Calculated properties

At the r²SCAN level, Ir₂MgSiSr (P4/nmm) shows a stiffness matrix element C11 of 199 GPa, a stiffness matrix element C12 of 78.5 GPa, a stiffness matrix element C13 of 84.7 GPa, a stiffness matrix element C33 of 187 GPa, a stiffness matrix element C44 of 58.6 GPa and a stiffness matrix element C66 of 84.9 GPa.
At the r²SCAN level, CsO₆RbV₂ (C2/c) shows a calculated band gap E_g of 3.29 eV.
At the r2SCAN+U level, BaYFe4O7 (C2) shows an electron effective mass at 13° from the c axis of 22 m_e and a m_e* (13° from a*) of 32 m_e.
At the r²SCAN level, Ag₄Au₇Ge (P1̄) shows an Ag-4d N(E_F) per eV per Ag atom of 0.042, an Au-5d N(E_F) per eV per Au atom of 0.087, a Ge-4s N(E_F) per eV per Ge atom of 0.10 and a Ge-4p N(E_F) per eV per Ge atom of 0.47.